[r2SCAN] chalcopyrite silver aluminium sulfide [No. 122]: E_form = -0.9 eV/atom
[HSE06, on the structure from r2SCAN, of the electrons alone, at long wavelengths] Gd3GaO6 [Cmc21]: optical anisotropy Δn = 0.032, refractive index n = 1.951
[r2SCAN] Ca5Al2 [R-3m]: compression modulus = 29 GPa
[HSE06] TeSe2 [No. 5]: computed E_g^dir = 1.25 eV, computed SOC-corrected band gap = 1.08 eV